DFT results

* RbLi2TeI [No. 107]: r2SCAN+SOC SOC-induced valence-band spin splitting 0.00 meV, spin-orbit-induced spin splitting in the conduction band 0.00 meV, spin-splitting coefficient αCB 0.06 eV Å
* MgCd2Br6 [No. 12]: r2SCAN+rVV10 Cd 4d PDOS per atom integrated over occupied states 10, occupied Cd 4d band center relative to the valence band maximum -7.04 eV, Br 4p PDOS per atom integrated over occupied states 5.6, occupied Br 4p band center relative to the valence band maximum -1.51 eV